Formula & Space group & System & Theory & Result \\
\hline
Sc5Si2Sb2(100) surface & Cmce, orthorhombic & - & the study of adsorption in HSE06 (starting from r²SCAN's structures) & adsorption energy of O by HSE06 -2.21 eV \\
SrCa3GeSi & R-3m & (0001) surface, slab: large & the study of adsorption in HSE06 (starting from r²SCAN's structures) & adsorption energy of O by HSE06 -0.86 eV; adsorption energy of S by HSE06 -2.19 eV; adsorption energy of O less that of S by HSE06 1.32 eV \\
Ag2CdSnSe2S2 & P2/m & (11-1) surface & the study of adsorption in HSE06 (starting from r²SCAN+rVV10's structures) & adsorption energy of O by HSE06 1.96 eV; adsorption energy of S by HSE06 0.72 eV; adsorption energy of O less that of S by HSE06 1.24 eV \\
V2Cd2C & P-3m1 & (0001) surface & the study of adsorption in HSE06 (starting from r²SCAN's structures) & adsorption energy of O by HSE06 1.64 eV \\